DFT results

MACE-MPA-0 (machine-learned potential) run on CaMgPt6O8 (Pm-3) finished: shear modulus (Hill average) = 35.49 GPa, Young's modulus (Hill average) = 99.87 GPa, elastic constant C11 = 258.7 GPa, elastic constant C12 = 139.0 GPa, elastic constant C44 = 24.66 GPa